DFT results

Li (Fm-3m); GGA-PBEsol; density of states within about 0.4 eV of the Fermi level 0.476 states/eV per atom; shear modulus (Hill average) 5.72 GPa; Young's modulus (Hill average) 15.09 GPa; energy relative to the bcc structure -5.76 meV/atom; Poisson's ratio (Hill average) 0.320 [expt.: Li (bcc, Im-3m): shear modulus 4.3 GPa, Young's modulus 11.7 GPa; Li (phase not stated): Poisson's ratio 0.359 (83 K)]